First-principles data

HSE06 run on orthorhombic LaNaRb2As2 (space group Ibam) finished: computed band-gap energy = 1.56 eV
HSE06 run on monoclinic Hf2Br6Cl (space group C2) finished: computed band-gap energy = 1.64 eV
HSE06 run on LiLaPtAs2 (space group P4/nmm) finished: computed band-gap energy = 0.00 eV
r2SCAN run on trigonal BeCaPH (space group P3m1) finished: computed band-gap energy = 1.46 eV